{"formula": "CaPb", "sg": "P4/mmm", "case": "(101) surface, 11.2 Å film", "xc": "r2SCAN+rVV10", "remark": "doubtful: it includes the strain energy of another functional's geometry", "surface energy [J/m2]": 0.69}
{"formula": "Pt8Ni", "sg": "I4/mmm", "case": "(001) surface, 7.7 Å film", "xc": "optB88-vdW", "remark": "doubtful: it includes the strain energy of another functional's geometry", "surface energy [J/m2]": 2.24}
{"formula": "RhZnYGe₂(100) surface", "sg": "I4̄m2", "case": "6.0 Å thick film", "xc": "HSE06 hybrid DFT", "remark": "doubtful: it includes the strain energy of another functional's geometry", "surface energy [J/m2]": 1.48}
{"formula": "Co₅Fe(101̄0) surface", "sg": "P6̄2m", "case": "11.1 Å thick film", "xc": "DFT (PBEsol)", "surface energy [J/m2]": 2.85}
{"formula": "BiTlNaRb(112̄0) surface", "sg": "R3m", "case": "5.3 Å thick film", "xc": "DFT-LDA", "remark": "doubtful: it includes the strain energy of another functional's geometry", "surface energy [J/m2]": 0.32}
{"formula": "PdScP(101̄0) surface", "sg": "P6̄2m", "case": "22.6 Å thick film", "xc": "DFT (PBEsol)", "surface energy [J/m2]": 1.87}
{"formula": "Cu₃Si (tricopper silicide)", "sg": "P6₃/mmc", "case": "(0001) surface, 10.2 Å thick film", "xc": "HSE06 hybrid DFT", "remark": "doubtful: it includes the strain energy of another functional's geometry", "surface energy [J/m2]": 1.13}
{"formula": "InAgSr(101̄0) surface", "sg": "P6̄2m", "case": "6.7 Å thick film", "xc": "PET-OMAD-S (machine-learned potential)", "surface energy [J/m2]": 0.65}
{"formula": "In₅AsSb₄(112̄0) surface", "sg": "R3̄m", "case": "8.4 Å thick film", "xc": "DFT (PBEsol)", "surface energy [J/m2]": 0.52}
{"formula": "Ti3Te", "sg": "Pm-3m", "case": "(111) surface, 14.1 Å film", "xc": "HSE06 hybrid DFT", "remark": "doubtful: it includes the strain energy of another functional's geometry", "surface energy [J/m2]": 1.40}
{"formula": "ZnCuSrGe₂(100) surface", "sg": "P4/nmm", "case": "6.4 Å thick film", "xc": "HSE06 hybrid DFT", "remark": "doubtful: it includes the strain energy of another functional's geometry", "surface energy [J/m2]": 0.82}
{"formula": "Sn₃Ge₅C₂(010) surface", "sg": "Imm2", "case": "7.7 Å thick film", "xc": "DFT (PBEsol)", "surface energy [J/m2]": 0.69}
{"formula": "SrO (strontium monoxide)", "sg": "P6₃/mmc", "case": "(101̄1) surface, 11.9 Å thick film", "xc": "PET-OMAD-S (machine-learned potential)", "surface energy [J/m2]": 1.02}
{"formula": "Al₂Hf₃(100) surface", "sg": "P4₂/mnm", "case": "3.7 Å thick film", "xc": "r2SCAN+SOC", "remark": "doubtful: it includes the strain energy of another functional's geometry", "surface energy [J/m2]": 2.18}
{"formula": "SrY3In2", "sg": "Pmc21", "case": "(110) surface, 4.7 Å film", "xc": "optPBE-vdW", "remark": "doubtful: it includes the strain energy of another functional's geometry", "surface energy [J/m2]": 1.05}
{"formula": "Mo₃W₂Nb₂(100) surface", "sg": "C2/m", "case": "14.9 Å thick film", "xc": "PET-OMat-S (machine-learned potential)", "surface energy [J/m2]": 2.92}